We ran rev-vdW-DF2 on the reaction MoO2F2* → MoO2F* + F* on Mo(110) precovered with 23.2 B per nm² (1.12 nm² cell) (remark: this method missed its lab check on clean surfaces' barriers) and found that its activation barrier from the adsorbed reactant is 0.25 eV and its energy of the transition state relative to the gas-phase reactant is -0.13 eV.
When the reaction CNC(CH2)NC* → CH2CNC* + CN* on Ru(0001) precovered with 3.9 N per nm² (1.02 nm² cell) is calculated with RPBE//rev-vdW-DF2 (remark: the layer rearranges into a higher form than its reference, and a lower one may exist; the search may have missed a lower arrangement of the layer), the activation barrier from the adsorbed reactant is 1.08 eV, the reverse activation barrier from the separately adsorbed products is 0.96 eV and the energy of the transition state less that on the clean surface, both relative to the gas is 1.20 eV.